DFT results

crystal, space group, theory, remark, energy of formation [eV/atom]
PdNi3Ge4, Pm, LAK, doubtful: it includes the strain energy of another functional's geometry, -0.17